Formula	Symmetry	Case	Theory	Result
hexagonal Gd2O3	-	-4.5% uniaxial strain along [1-100], other dimensions held	rigid-ion Morse (force field)	total energy per atom referenced to zero strain 16.54 meV per atom; stress along the uniaxial loading direction (positive for tension) -8.286 GPa
AlPS4	I222	+1.6% biaxial strain in the (001) plane	rev-vdW-DF2	total energy per atom referenced to zero strain 2.130 meV per atom; ⟨σ_∥⟩ (tension positive) 0.925 GPa
zinc-blende GaN	F-43m	-2.4% biaxial strain in the (110) plane	PET-OMat-S (machine-learned potential)	total energy per atom referenced to zero strain 16.33 meV per atom; ⟨σ_∥⟩ (tension positive) -9.565 GPa
BeZnS2	P3m1	+1.5% biaxial strain in the (0001) plane	DFT-PBE	total energy per atom referenced to zero strain 3.661 meV per atom; ⟨σ_∥⟩ (tension positive) 2.367 GPa
Sn2GeSi3N8	Pm, no. 6	-2% biaxial strain in the (001) plane	MACE-MPA-0 (machine-learned potential)	total energy per atom referenced to zero strain 6.866 meV per atom; ⟨σ_∥⟩ (tension positive) -4.269 GPa
Na2TaNbO6	P4/mmm, no. 123	+1.2% uniaxial strain along [110]	DFT (LDA)	total energy per atom referenced to zero strain 1.296 meV per atom; stress along the uniaxial loading direction (positive for tension) 2.886 GPa
MnCoNi6	P4/mmm, no. 123	-2% uniaxial strain along [001]	MACE-MPA-0 (machine-learned potential)	total energy per atom referenced to zero strain 2.436 meV per atom; stress along the uniaxial loading direction (positive for tension) -3.370 GPa
Pt3Sb	I4/mmm, no. 139	+0.75% shear strain between [100] and [001]	DFT-PBE	total energy per atom referenced to zero strain 0.133 meV per atom; shear stress σ_s 0.330 GPa
Ca3Pb	Pm-3m, no. 221	+2% biaxial strain in the (110) plane	PET-OMat-S (machine-learned potential)	total energy per atom referenced to zero strain 4.622 meV per atom; ⟨σ_∥⟩ (tension positive) 1.076 GPa
Al2PSb	P3m1, no. 156	-1% uniaxial strain along [11-20]	DFT-PBEsol	total energy per atom referenced to zero strain 0.743 meV per atom; stress along the uniaxial loading direction (positive for tension) -0.977 GPa
InGaPSb	Cm	-2.4% uniaxial strain along [001]	PET-OMat-S (machine-learned potential)	total energy per atom referenced to zero strain 2.563 meV per atom; stress along the uniaxial loading direction (positive for tension) -1.169 GPa
HfTa3C4	C2/m	+2% biaxial strain in the (100) plane, other dimensions held	PET-OMat-S (machine-learned potential)	total energy per atom referenced to zero strain 18.88 meV per atom; ⟨σ_∥⟩ (tension positive) 12.58 GPa